compound; space group; system; method; remark; result; experimental value
ZrSc₂Te₄; Cmmm; -; HSE12; -; calculated energy gap 0.00 eV; -
Co3Ge; Pm-3m; -; r2SCAN+SOC; -; magnetization M 1.20 μB per atom; -
cubic SnCa₂; Fm3̄m; +2% uniaxial strain along [001], other dimensions held; TM; -; "strain energy E_s 2.498 meV per atom; stress along the uniaxial loading direction (positive for tension) 1.388 GPa"; -
Ca₆SSe₅; C2/m; -; r2SCAN+D4; -; hole effective mass m_h* harmonically averaged over directions 0.445 m_0; -
ZnAgCaSi₂; I4̄m2; +3% biaxial strain in the (001) plane, other dimensions held; PET-OMat-S (machine-learned potential); -; softest optical mode frequency at q = 0 (negative if unstable) 69.96 1/cm; -
ZnAu; P4/nmm; on the lattice of AuAl; HSEsol; -; calculated energy gap 0.00 eV; unstrained ZnAu (CsCl type, Pm-3m): band gap = 0 eV (a metal, no gap)
RbBaAs; P63/mmc; -; sX-LDA; -; calculated lowest direct band-gap energy E_dir 0.847 eV; -
AgScSe₂; P3m1; -; r2SCAN; -; enthalpy of formation -1.27 eV per atom; -
BiRuZrLi; F4̄3m; -; r2SCAN; -; enthalpy of formation -0.45 eV per atom; -
Al₂Li₂SSe₃; C2; -; rVV10+U; -; m_e* 0.28 m_0; -
TlLiS; P4/nmm; -; HSE06; doubtful: it includes the strain energy of another functional's geometry; enthalpy of formation -0.86 eV per atom; -
In₄PAs₂Sb; Pmm2; -; r2SCAN; -; "lattice parameter a 4.358 Å; cell length b 8.750 Å; lattice constant c 6.156 Å; crystallographic density D_x 5.388 g/cc; mean nearest-neighbour (NN) spacing 2.629 Å"; -
MoZrSe₂Te₂; P3m1; -; r2SCAN+rVV10; -; "crystallographic density D_x 6.606 g/cc; mean nearest-neighbour (NN) spacing 2.682 Å; lattice parameter a 3.661 Å; lattice constant c 13.00 Å; average distance from the Mo site to its 6 nearest neighbors 2.671 Å"; -
RuTi₅; Cmmm; +2% uniaxial strain along [100]; CHGNet 0.3.0 (machine-learned potential); "doubtful: it relaxed to a cell whose proportions differ from the given one's by over 8%; without LO-TO splitting"; highest-frequency Γ mode without LO–TO splitting 193 1/cm; -
AlCuRh₂; P4/mmm; -; PBEsol; -; room-temperature resistivity 14.5 micro-ohm cm; -
PbZrBa₂O₆; Fm3̄m; +1% uniaxial strain along [111]; WC; -; "strain energy E_s 0.860 meV per atom; stress along the uniaxial loading direction (positive for tension) 1.861 GPa"; -